First-principles data

HSE06 on r2SCAN geometries run on Se-doped GaAlAs₂ (P-4m2, 3.12% of As sites substituted, 6.8×10²⁰ cm⁻³), ordered alloy, periodic array of neutral dopants, at the undoped r2SCAN lattice, no spin-orbit coupling (remark: not checked against measurements) finished: height of the zone-center valley above the bottom of the conduction band in the pure host = 0.051 eV, change in Γ-valley energy upon doping, measured from the conduction band edge = -0.013 eV, energy of the conduction valley at 0.94 along Γ→M above the CBM, undoped host = 0.254 eV, variation with doping of Ec − E_CBM for the valley at 0.94 of the way from Γ to M = 0.035 eV
LAK on r2SCAN geometries run on GaAlAs2 (P-4m2) with Mg on 6.25% of the Ga sites (6.8×10²⁰ cm⁻³), ordered alloy, periodic array of neutral dopants, at the undoped r2SCAN lattice, no spin-orbit coupling (remark: not checked against measurements) finished: height of the zone-center valley above the bottom of the conduction band in the pure host = 0.143 eV, change in Γ-valley energy upon doping, measured from the conduction band edge = 0.044 eV, energy of the conduction valley at 0.94 along Γ→M above the CBM, undoped host = 0.248 eV, variation with doping of Ec − E_CBM for the valley at 0.94 of the way from Γ to M = 0.007 eV